| compound | case | method | remark | eff. coordination no., cation layer 1 from the positive-polarization side | eff. coordination no., cation layer 2 from the positive-polarization side | eff. coordination no., cation layer 3 from the positive-polarization side | eff. coordination no., cation layer 4 from the positive-polarization side | eff. coordination no., cation layer 5 from the positive-polarization side | eff. coordination no., cation layer 6 from the positive-polarization side |
|---|---|---|---|---|---|---|---|---|---|
| a free-standing (011) film of 8 cation layers cut from polar orthorhombic (Pca21) Hf0.5Zr0.5O2 | polar axis c, Hf and Zr in alternate planes, at +1.5% biaxial strain, with 1 × (OH⁻ added on the positive face and H⁺ added on the negative face) per 39 Å² cell | r2SCAN+rVV10 | not checked against measurements | 5.5 | 6.5 | 6.7 | 6.7 | 6.6 | 6.6 |